| crystal | symmetry | system | functional | result |
|---|---|---|---|---|
| VGe2 | P6222 | +2% biaxial strain in the (0001) plane | r2SCAN | energy difference ΔE with respect to the unstrained lattice 10.21 meV/atom; average in-plane normal stress (+ tensile, − compressive) 5.715 GPa |
| Ba2Au6In intermetallic | Fm-3m, No. 225 | - | PET-MAD-S 1.6 (machine-learned potential) | minimum optical phonon frequency ω_min at the Γ point (imaginary modes negative) 46.63 cm-1 |